{"formula": "bare Cu(111)", "case": "surface Cu atom (bonded to 9 Cu, and to Cl of the adsorbate; 0.1 Å above the adsorbate-free surface's top heavy atom; one of 3 alike) beside intact adsorbed TaCl5, coverage 1.14 per nm²", "xc": "PBEsol ΔSCF on r2SCAN+rVV10 geometries", "remark": "its lab check passed, but had no case like this", "Cu 2p3/2 core-level binding energy (CLBE, Fermi-level reference, aligned to one measured peak) [eV]": 932.69, "copper 2p3/2 core-electron binding energy shift (ΔCEBE) from the same level in the substrate [eV]": -0.12}